Simulation summary

AuMn2Te6 (space group No. 58) was studied in r²SCAN (remark: the magnetic order is undecided), where its maximum local moment m_max equals 4.28 μ_B, its saturation magnetic polarisation Js equals 0.40 T, its absolute DOS spin polarization at EF equals 93 % and its min(E_non-FM) − EFM equals 2 meV per magnetic atom. perovskite RhCaO3 (space group No. 62) was studied in r²SCAN, where its maximum local moment m_max equals 0.50 μ_B, its saturation magnetic polarisation Js equals 0.21 T, its absolute DOS spin polarization at EF equals 100 % and its min(E_non-FM) − EFM equals 28 meV per magnetic atom. Within r²SCAN, TcIn14MgO24 (space group No. 2) (remark: the magnetic order is undecided) is found to have a maximum local moment m_max of 1.78 μ_B, a saturation magnetic polarisation Js of 0.07 T and a min(E_non-FM) − EFM of 0.0 meV per magnetic atom. AlMnLa3S7 (space group No. 173) was studied in r²SCAN, where its maximum local moment m_max equals 4.24 μ_B, its saturation magnetic polarisation Js equals 0.00 T and its min(E_non-FM) − EFM equals -96 meV per magnetic atom.